compound; symmetry; functional; remark; ΔEf [eV per atom]
Ba₂SrBi₂; P3̄m1; r2SCAN; -; -1.1
LiBa2CuP2; P-6m2; LDA; doubtful: it includes the strain energy of another functional's geometry; -0.8
Na2AgAuTe2; P-6m2; HSE06; -; -0.6
CuGaSeS; Cc; MS-B86bl; -; -0.4